Calculated properties

At the r²SCAN level, interstitial O in HfZrO4 in Pc (net spin 0 μB at charge 0 and 1 μB at charge -1) (remark: one charge is never the lowest (negative U); this method missed its lab check) shows a (0/−) charge transition level above the VBM of 1.85 eV and a (0/−) charge transition level below the CBM of 2.62 eV. According to r2SCAN with HSE06 band edges, the Cu$_{i}$ defect in LiNbO3-type TaLiO$_{3}$ (remark: a lower state may be missing; less sure for a partly filled d or f shell; the host's gap is unsure; the guest may have taken a host atom's site) has a (3+/2+) charge transition level above the VBM of 1.89 eV, a (3+/2+) charge transition level below the CBM of 3.55 eV, a (2+/+) charge transition level above the VBM of 2.85 eV and a (2+/+) charge transition level below the CBM of 2.59 eV. At the r2SCAN with HSE06 band edges level, the Ta$_{i}$ defect in luzonite-type AlGa$_{3}$As$_{4}$ (ordered alloy) (remark: a lower state may be missing; spin-orbit coupling matters here, and is left out; less sure for a partly filled d or f shell; a charge may not be stable) shows a (0/−) charge transition level above the VBM of 1.63 eV and a (0/−) charge transition level below the CBM of 0.04 eV. At the HSE06 level, the N$_{O}$-Va$_{La}$ associate in rhombohedral AlLaO$_{3}$ (global-minimum configuration found for each charge state) (remark: its two charges lie on unlike sites or axes; not checked against measurements) shows a (2+/+) charge transition level above the VBM of 1.40 eV. According to DD-RSH-CAM, interstitial Pd in hexagonal La2O3 in P-3m1 (remark: a lower state may be missing; less sure for a partly filled d or f shell; r2SCAN misplaces the host's 4f levels; the host's gap may be too wide; this method missed its lab check) has a (0/2−) charge transition level above the VBM of 4.85 eV and a (0/2−) charge transition level below the CBM of 1.38 eV. At the HSE06 level, the Ag$_{Ge}$ defect in alpha-quartz GeO$_{2}$ (remark: less sure for a partly filled d or f shell; the host's gap may be too narrow) shows a (+/−) charge transition level above the VBM of 2.35 eV, a (+/−) charge transition level below the CBM of 3.23 eV, a (−/2−) charge transition level above the VBM of 4.25 eV, a (−/2−) charge transition level below the CBM of 1.34 eV, a (2−/3−) charge transition level above the VBM of 5.14 eV and a (2−/3−) charge transition level below the CBM of 0.45 eV. According to HSE06 on r2SCAN geometries, a single interstitial Mg atom in a-Na$_{2}$Si$_{2}$O$_{5}$ (averaged over the lowest-energy site in each cell) (remark: not checked against measurements; a learned potential made the glass; a charge between them is left out, as it didn't stay on the guest) has a (2+/0) charge transition level above the VBM of 4.40 eV. According to DD-r2SCAN, the Ni$_{B}$ defect in BN in F$\bar{4}$3m (total spin moment of 2 μB in the +1 charge state and 3 μB in the 0 charge state) has a (+/0) charge transition level above the VBM of 0.37 eV and a (+/0) charge transition level below the CBM of 6.31 eV. At the G0W0 from r2SCAN + r2SCAN relaxation energies level, the Au$_{i}$ defect in zircon (ZrSiO$_{4}$) (remark: a lower state may be missing; the guest may have taken a host atom's site; spin-orbit coupling matters here, and is left out; less sure for a partly filled d or f shell; the carriers may be the host's own; the host's gap may be too narrow; not converged with the cell's size; not checked against measurements) shows a (+/−) charge transition level above the VBM of 4.61 eV. At the r2SCAN with HSE06 band edges level, the Ar$_{i}$ defect in Si$_{2}$CN$_{4}$ in Aea2 (remark: the carriers may be the host's own; a lower state may be missing; a charge may not be stable; an unsure finite-size correction; the host's gap may be too narrow) shows a (2−/4−) charge transition level above the VBM of 5.49 eV and a (2−/4−) charge transition level below the CBM of 0.28 eV. At the r2SCAN with HSE06 band edges level, the Ag$_{i}$ defect in HfSiO$_{4}$ in I4$_{1}$/amd (remark: a lower state may be missing; less sure for a partly filled d or f shell; the carriers may be the host's own; an unsure finite-size correction; a charge may not be stable; the host's gap may be too narrow) shows a (3+/2+) charge transition level above the VBM of 0.50 eV and a (3+/2+) charge transition level below the CBM of 6.74 eV. At the HSE06 level, Mn on Ga's site next to interstitial H in wurtzite GaN in P63mc (in its lowest form at each charge) (remark: the pair may not be bound; not checked against measurements) shows a (2+/+) charge transition level above the VBM of 0.27 eV, a pressure coefficient of ε(+2/+1) − E$_{V}$ of -1 meV/GPa and a pressure coefficient of E$_{C}$ − ε(+2/+1) of 39 meV/GPa.